When the reaction Ru(Me-amd)2(CO)2* + O* → Ru(Me-amd)(CO)2* + CH3NC(CH3)(O)NCH3* on Ru(0001) (Me-amd: N,N'-dimethylacetamidinate) is calculated with optB88-vdW//rev-vdW-DF2 (remark: the same calculation in rev-vdW-DF2 missed its lab check; only an estimate, as no saddle converged), the ETS − EIS, with the reactants adsorbed separately as the initial state is 1.24 eV. We ran r²SCAN+rVV10//rev-vdW-DF2 on the reaction MoCp(CO)2(NO)* + O* → Mo(CO)2(NO)* + cyclo[CH(O)CHCHCHCH]* on Mo(321) (remark: the same calculation in rev-vdW-DF2 missed its lab check; only an estimate, as no saddle converged) and found that its ETS − EIS, with the reactants adsorbed separately as the initial state is 6.69 eV.